Simulation summary

| formula | symmetry | case | method | remark | core-level Bi 4f binding-energy shift (relative to Bi on Si's site at charge +1) [eV] |
|---|---|---|---|---|---|
| diamond cubic Si | Fd-3m | Bi on Si's site next to Sn on Si's site, charge +1, atom: Bi with 3 Si at 2.60 to 2.61 Å and 1 Sn at 2.79 Å, part of the defect | HSE06 ΔSCF on r²SCAN geometries | such values missed their lab check, which had only other elements; one k-point can split like atoms by about 0.3 eV; the frozen core may make Bi's shifts too large | -0.13 |